First-principles data

| compound | symmetry | system | method | remark | isotropic component of the ⁹¹Zr hyperfine tensor [MHz] |
|---|---|---|---|---|---|
| monoclinic zirconium oxide | P2₁/c, no. 14 | Sr–C defect pair (SrZr–CO), charge +1, spin 1/2, on the O site with 3 Zr at a mean 2.09 Å, about C1 symmetry, nucleus: Zr with 7 O at 2.02 to 2.42 Å and 1 C at 2.77 Å, 2.77 Å from the atom with the most spin | r2SCAN on HSE06 geometries | this charge is never the stable one; the isotropic part is numerically unsure by about 3 MHz; the isotropic part lacks core polarization; in a test radical the isotropic part was over 25% off the all-electron value | 6.72 |
| ordered Hf₀.₅Zr₀.₅O₂ | Pc, no. 7 | O–W defect pair (Oᵢ–W_Hf), polar orthorhombic phase, Hf and Zr in alternate (001) planes, charge -2, spin 1, about C1 symmetry, nucleus: Zr with 8 O at 2.06 to 2.87 Å, 3.51 Å from the atom with the most spin | r2SCAN on HSE06 geometries | hardly checked against measurements for such a metal; the isotropic part is numerically unsure by about 3 MHz; the isotropic part lacks core polarization; in a test radical the isotropic part was over 25% off the all-electron value | -4.59 |